First-principles data

When Rb2Co3Ga13 (Pmma) is calculated with r2SCAN meta-GGA, the magnetic moment is 0.0 Bohr magnetons per atom.
We ran GGA-PBEsol on LiZn4AlSi6S6 (Cmc2_1) and found that its V/N is 20 Å³/atom.
We ran r2SCAN meta-GGA on MnFeSi2As2 (C2/m) and found that its magnetic moment is 0.0 Bohr magnetons per atom.
We ran r2SCAN meta-GGA on the (111) surface plane of Dy10TiSi9O34 (Cm) and found that its surface energy γ is 1.2 J m⁻².
We ran DFT-LDA on Ca2IrN (Cmcm) and found that its formation enthalpy is -0.5 eV atom⁻¹.
When Zn2Si3O8 (P4_332) is calculated with r2SCAN meta-GGA, the mass per unit volume is 4.60 g/cc and the cohesive energy is 5.55 eV atom⁻¹.
When Lu2SnS4 (Pnma) is calculated with r²SCAN+rVV10, the V/N is 24 Å³/atom.
When Mn4NiSb2 (I4/mcm) is calculated with r2SCAN meta-GGA, the mass per unit volume is 6.85 g/cc, the E_hull (compound itself excluded from the hull) is 44 meV/atom, the cohesive energy is 3.43 eV atom⁻¹ and the DOS(EF) is 0.19 per eV per atom.
We ran band alignment in G0W0 (on r²SCAN's bands) on the (100) surface plane of aluminum antimonate (I4_1md) and found that its G0W0 ionization potential is 9.83 eV and its one-shot GW electron affinity at the most stable facet is 5.41 eV.
We ran r2SCAN meta-GGA on the (0001) surface plane of CoAlO3 (R32) (no spin) and found that its surface energy γ is 2.0 J m⁻².
When Cu3ZnTi24Se48I (Pm) is calculated with r²SCAN+rVV10, the V/N is 24 Å³/atom.
We ran r2SCAN meta-GGA on Hf2Hg2B3 (P-3m1) and found that its magnetic moment is 0.0 Bohr magnetons per atom.
When W6PoSe5S6 (C2/m) is calculated with r²SCAN+D4 (remark: with spin-orbit coupling), the E_hull (compound itself excluded from the hull) is 61 meV/atom.
When thallium(I) orthovanadate (P6_3) is calculated with DD-RSH-CAM with spin-orbit coupling, the offset of the lowest direct gap above the band gap calculated with DD-RSH-CAM is 0.26 eV.
When the (20-1) surface plane of La3AgSb2Te2 (Cc) is calculated with r²SCAN+rVV10 (remark: may be polar), the surface energy γ is 0.9 J m⁻².
When YIr2O6 (C2/m) is calculated with r2SCAN meta-GGA, the maximum magnetic moment on an individual atom is 0.62 μ_B, the net magnetization is 0.00 T, the magnitude of the spin polarisation of the Fermi-level density of states is 0.00 % and the energy by which FM order is favored over the best competing order is -13.7 meV per magnetic atom.